Mo₂TaN (space group P4/nmm)
functional: DFT-r2SCAN
net moment: 0.00 μB/atom